First-principles data

Sc-doped monoclinic HfO2 (P21/c) with Sc on 6.25% of cation sites and charge-compensating vacancies on 1.56% of O sites (clamped to the polar phase's (111) plane at +1% biaxial strain, in its own lowest orientation, one quasi-random Hf30Sc2O63 cell) was studied in r²SCAN+rVV10, where its effective coordination number of Sc equals 6.1, its mean bond length of Sc equals 2.116 Å, its effective coordination number of Hf equals 6.6, its mean bond length of Hf equals 2.115 Å, its effective coordination number of O equals 3.4 and its mean bond length of O equals 2.112 Å.
monoclinic (P21/c) ZrO2 with Sc on 3.12% of the cation sites and Nb on 3.12% of the cation sites (stress-free, one quasi-random Zr30ScNbO64 cell) was studied in r²SCAN+rVV10, where its effective coordination number of Sc equals 6.6, its mean bond length of Sc equals 2.156 Å, its effective coordination number of Zr equals 6.7, its mean bond length of Zr equals 2.141 Å, its effective coordination number of Nb equals 6.4 and its mean bond length of Nb equals 2.042 Å.
Pbca-phase Hf0.5Zr0.5O2:Sc (Sc on 6.25% of cation sites) with compensating vacancies on 1.56% and further uncompensated vacancies on 3.12% of O sites (stress-free, one quasi-random Hf15Zr15Sc2O61 cell) was studied in r²SCAN+rVV10, where its effective coordination number of Sc equals 5.9, its mean bond length of Sc equals 2.132 Å, its effective coordination number of Hf equals 6.7, its mean bond length of Hf equals 2.129 Å, its effective coordination number of Zr equals 6.4 and its mean bond length of Zr equals 2.140 Å.
Within r²SCAN+rVV10, BiScO3 (perovskite) (stress-free, space group R3c) (remark: not checked against measurements) is found to have an effective coordination number of Sc of 5.8, a largest displacement of Sc from its ideal site of 0.29 Å and a largest displacement of O from its ideal site of 0.49 Å.